Computed values

CH2OH on the (0001) surface of ruthenium precovered with 5.9 C2H5 species per nm² (surface cell area 1.02 nm²) was studied in rev-vdW-DF2, where its shortest bond from adsorbate C to surface Ru equals 2.12 Å, its shortest bond from adsorbate O to surface Ru equals 2.25 Å, its C-H bond length within the adsorbate equals 1.10 Å, its C-O bond length within the adsorbate equals 1.49 Å and its O-H bond length within the adsorbate equals 0.98 Å.
Within rev-vdW-DF2, CH3CH2CH2CH2 on the Al/Ru-terminated (110) surface of RuAl is found to have a shortest bond from adsorbate C to surface Ru of 2.22 Å, a shortest bond from adsorbate C to surface Al of 2.41 Å, a shortest bond from adsorbate H to surface Ru of 1.79 Å, a longest C-H bond length within the adsorbate of 1.23 Å and a longest C-C bond length within the adsorbate of 1.53 Å.